First-principles data

r2SCAN+U gives hexagonal NiO in No. 194 a bulk modulus of 209 GPa. In experiments on NiO (bunsenite, Fm-3m), the bulk modulus is 205 GPa (single crystal, 298 K, adiabatic).